Simulation summary

Crystal, Symmetry, Case, Functional, Remark, Result
cleavage of the Si–O bond in Si(OH)3-OSi(CH3)3 (a model cluster for a silylated oxide or low-k dielectric) by aqueous OH⁻, -, "3 further explicit waters, etchant at 1 mol/L, associative path", ωB97M-V/C-PCM//B3LYP-D4, this method missed its lab check; the change with temperature is unreliable, base-10 logarithm of the per-bond Eyring rate in s⁻¹ at 80 °C and an etchant concentration of 1 mol L⁻¹ 5.1
otherwise H-terminated diamond(001)-(2×1) surface, -, "reaction NH2* → NH2(g) (desorption of a radical) at a surface C atom, a neighbouring C bears H, 1.01 nm² cell", RPBE//r2SCAN+rVV10, not checked against measurements, desorption energy 3.42 eV
"In-doped MgZnO2 (Pmc2₁), 6.25% In_Mg, 1.3×10²¹ cm⁻³", -, "ordered alloy, periodic array of neutral dopants, at the undoped r2SCAN lattice, no spin-orbit coupling", LAK on r2SCAN geometries, not checked against measurements, free electrons per dopant 1
the reaction H2* + Cl* → HCl* + H* on Si-terminated CoSi2(111) precovered with 9.9 Cl per nm², -, 1.12 nm² cell, r2SCAN+rVV10//rev-vdW-DF2, not checked against measurements; the surface itself rearranges; the layer rearranges into a lower form than its reference; the layer has a lower arrangement that the search missed; may include a further rebuilding of the surface, ΔE of reaction with adsorbates at infinite separation -0.21 eV
hydroxylated (-111) face of monoclinic-phase HfO2 bearing 2.3 terminal and 2.3 bridging OH groups per square nanometer, -, "N atom (in C16H41HfN4; bonded to 2 C and Hf; one of 3 alike) of reacted Hf(NEt2)4 (turned into C16H41HfN4 (with H from the slab, on O)), coverage 0.57 per nm²", HSE06 ΔSCF on r2SCAN+rVV10 geometries, "its lab check passed, but had no case like this; other products may be lower", "N 1s binding energy (referenced to the vacuum level of the adsorbate-free surface, calibrated to one measured line) 402.01 eV"
a-InGaO (In:Ga = 1:1), -, "O atom (bonded to 3 In and 1 Ga; 3.38 Å from the defect) at an O vacancy with one H 2.4 Å away (charge -1; as H on metal; the missing O was bonded to 1 In and 2 Ga; the metals nearest to the vacant site are Ga at 1.3 Å, In at 1.9 Å, Ga at 2.2 Å, Ga at 3.6 Å and In at 3.6 Å)", r2SCAN, "not checked against measurements; a learned potential made the glass; metals trap two of the electrons, and in HSE06 such forms are almost never as stable as charge +1; without the cell's charged background, about 0.2 eV higher per unit of positive charge; with the core hole its sign may differ", initial-state oxygen 1s core-electron binding energy minus its mean value in the film without defects -0.39 eV; initial-state O 1s core-level binding energy shift relative to the same atom in the defect-free structure -0.13 eV
"As_In point defect close to the HfO2/InAs(001) interface, In-terminated on the InAs side", -, "3.5 Å into the InAs from interface 2, the lower cation-terminated (001) face of InAs against HfO2, at a site bonded to 4 As", TASK, one site in one model; the same calculation in HSE06 missed its lab check, thermodynamic charge transition level ε(+2/0) referenced to the InAs valence band maximum 0.35 eV
amorphous In-Ga-Zn-O (In:Ga:Zn = 2:1:1), -, "O atom (neighbours In at 2.03 Å (which has 5 O), In at 2.10 Å (6 O), In at 2.12 Å (6 O)), defect-free, quenched sample 6, 1 eV broadening, energy scale calibrated to ZnO's measured peak", r2SCAN with a full core hole, such values missed their lab check; a learned potential made the glass, "O K-edge onset energy (σ = 0.25 Mb) 531.44 eV; center of mass of the O K-edge XAS spectrum between 528 and 548 eV 538.45 eV; E_peak (O K-edge XAS, peak 1 of 3) 533.6 eV; O K-edge absorption peak energy (2nd of 3 peaks) 538.6 eV; energy of the 3rd of 3 peaks in the O K-edge XAS spectrum 545.2 eV"
ZB InAs, -, "W dopant on an In site, charge +1, 2 unpaired electrons, no free-carrier scattering, 1e20 defects/cm³", r2SCAN + T-matrix and Boltzmann transport, this method missed its lab check on dopants that give free carriers; leaves out scattering by the defect's spin or reorientation; the host's gap nearly or wholly closes in this functional, average phonon-defect scattering rate at 0.5 THz due to the mass difference only 0.026 ns⁻¹; average phonon-defect scattering rate at 1 THz due to the mass difference only 1.1 ns⁻¹; average phonon-defect scattering rate at 1.5 THz due to the mass difference only 18 ns⁻¹; average phonon-defect scattering rate at 2 THz due to the mass difference only 7.8 ns⁻¹
a-InGaO (In:Ga = 1:2), -, "O atom (bonded to 1 In and 2 Ga at 1.82 to 2.05 Å), defect-free, quenched sample 8", LAK on r2SCAN geometries, such values missed their lab check; a learned potential made the glass, electric quadrupole coupling constant C_Q of the O-17 nucleus 4.58 MHz
α-cristobalite SiO2(101) with 4.9 F atoms per nm², -, "etch step (*O)SiF3 + H(g) → *O• + SiHF3(g) (H• breaking the last Si-O back bond, from the Si side; once the site has reacted with 2 HF), 1.63 nm² cell", rev-vdW-DF2//r2SCAN+rVV10, not checked against measurements, ΔE_ads before reaction (negative if bound) -0.05 eV
a shorted capacitor of wurtzite GaN (0001) between V-ended VN(111) electrodes, -, "8 cation planes thick, rock-salt VN strained to fit the film, single domain", r2SCAN+rVV10, not checked against measurements, "principal strain ε_min of the electrode constrained to the film lattice (negative if compressive) -3.2 %; higher principal misfit strain in the electrode fitted to the film (+ tensile, − compressive) -3.2 %"
β-Ga2O3, C2/m, "Li on Ga's site next to interstitial H, charge 0, at a 4-fold site of Ga, C1 symmetry", r2SCAN, -, "d(H–O) at the defect 0.970 Å; H···A distance (A = nearest acceptor faced by the defect H, here O) 2.246 Å; defect bond length d_Li-O (shortest) 1.795 Å; total spin moment m_spin 1 μB"
amorphous Al2O3 film on amorphous InGaZnO4, -, Al atom (bonded to 4 O at 1.75 to 1.82 Å; 1.3 Å from the defect's centre; 0.1 Å into the amorphous InGaZnO4 from the interface) at an O vacancy with added 2 Cl (charge 0; 0.9 Å into the amorphous InGaZnO4 from the interface) in a stack, HSE06 ΔSCF, atoms' shifts narrowly missed their lab check; one small model of the interface; includes a wider rearrangement of the stack; the frozen core made Al's shifts 12% off in test molecules, Al 2p binding energy shift with respect to the same atom without the defect 0.46 eV
MgZnSe2, P-4m2, "Ti on Zn's site, an ordered alloy", r2SCAN+rVV10, the spin is unsure, "unpaired-spin count for q = +2 0.0; unpaired-spin count for q = +1 1; unpaired-spin count for q = 0 2; Ti site-projected magnetic moment inside the PAW augmentation sphere, defect charge +1 0.90 μB; Ti site-projected magnetic moment inside the PAW augmentation sphere, defect charge 0 1.62 μB"
substitutional S on an Si site at the coincidence interface between tetragonal MoSi2(110) and Ru(0001), -, "substituting for Si 3.4 Å from the interface plane, one solute atom per 1.24 nm², matched at 7:19 surface cells, rotated by 4.2°, Ru strained by 1.6% and 1.3%", r2SCAN, "not checked against measurements; an idealized interface, with no sites tried inside the Ru", segregation energy from substitutional solution in the MoSi2 bulk (negative when the solute is bound) -0.73 eV